DFT results

## Sc2V2PtCu (P4/mmm), at 8 GPa
DFT (PBEsol) results
volume per atom: 15.1 Å³ per atom

## La$_2$CH (No. 166)
SevenNet-l3i5 (machine-learned potential) results
volume per atom: 20.0 Å³ per atom

## Ti3C2Ge (P63/mmc)
PET-OMat-S (machine-learned potential) results
volume per atom: 12.4 Å³ per atom

## Nb2CN (Imm2), +1.5% biaxial strain in the (010) plane
PET-MAD-S 1.6 (machine-learned potential) results
volume per atom: 11.5 Å³ per atom